AlSI in #29 was studied in r²SCAN, where its formation energy per atom equals -1.06 eV atom⁻¹.
Na2TiS3 in #12 was studied in r2SCAN+rVV10, where its formation energy per atom equals -1.52 eV atom⁻¹.
Within r2SCAN+U, Co7O8 in #225 is found to have a formation energy per atom of -1.19 eV atom⁻¹.
Within r2SCAN+rVV10, Ra4CuO5 in #87 is found to have a formation energy per atom of -2.04 eV atom⁻¹.
BaLaF5 in I41md was studied in r²SCAN, where its formation energy per atom equals -4.34 eV atom⁻¹.
Within r²SCAN, ordered Ba0.2Sr0.8O in #139 is found to have a formation energy per atom of -2.91 eV atom⁻¹.
Within r2SCAN+U, LuFe2O4 in #6 is found to have a formation energy per atom of -2.41 eV atom⁻¹.
wurtzite CoO in #186 was studied in HSE06, where its formation energy per atom equals -1.49 eV atom⁻¹. Experimentally, CoO (cubic, Fm-3m) has a formation enthalpy of -239.3 kJ/mol (298 K).
PbHgTe2 in #62 was studied in r2SCAN+rVV10, where its formation energy per atom equals -0.28 eV atom⁻¹.
UNiP in P63/mmc was studied in r²SCAN, where its formation energy per atom equals -0.99 eV atom⁻¹.
SiHBr3·H2O in #1 was studied in rVV10, where its formation energy per atom equals -0.69 eV atom⁻¹.
LaIrSb in #129 (spin polarization neglected) was studied in PBE, where its formation energy per atom equals -0.69 eV atom⁻¹.
Within r²SCAN, Y3PdAg2Al3 in P-62m is found to have a formation energy per atom of -0.61 eV atom⁻¹.
2H-WSe2 was studied in r2SCAN+rVV10, where its formation energy per atom equals -0.61 eV atom⁻¹. Measurements on it find a formation enthalpy of -190.2 kJ/mol, or -0.6571 eV/atom (298.15 K, third-law evaluation of vapour pressures at 1173-1423 K, uncertainty 10 kJ/mol, Knudsen effusion).
B3PO6 in #5 was studied in PBE, where its formation energy per atom equals -2.17 eV atom⁻¹.
Within r2SCAN+U, cubic CsMnCl3 is found to have a formation energy per atom of -1.95 eV atom⁻¹. In the lab, CsMnCl3 (CsMnCl3-I, rhombohedral, R-3m) shows a formation enthalpy of -228.8 kcal/mol (298 K, solution calorimetry).
NaF in #63 was studied in r²SCAN, where its formation energy per atom equals -2.86 eV atom⁻¹. In the lab, NaF (Fm-3m) shows a formation enthalpy of -571 kJ/mol (298 K).
Nb3Si in #63 was studied in r²SCAN, where its formation energy per atom equals -0.45 eV atom⁻¹.
Within HSE06+D3, AgInTe2 in I-42d is found to have a formation energy per atom of -0.30 eV atom⁻¹. In experiments on it, the formation enthalpy is -123 kJ/mol.
Within r²SCAN, non-modulated tetragonal Ni2FeGa is found to have a formation energy per atom of -0.24 eV atom⁻¹.
ordered Sr0.5Ca1.5Sn in #224 was studied in r²SCAN, where its formation energy per atom equals -0.73 eV atom⁻¹.
Within r²SCAN, Ca4N3 in I-43d is found to have a formation energy per atom of -0.78 eV atom⁻¹.
Ti4Re3Ru in #229 was studied in PBE, where its formation energy per atom equals -0.47 eV atom⁻¹.
LiYTe2 in #166 was studied in r2SCAN+rVV10, where its formation energy per atom equals -1.53 eV atom⁻¹.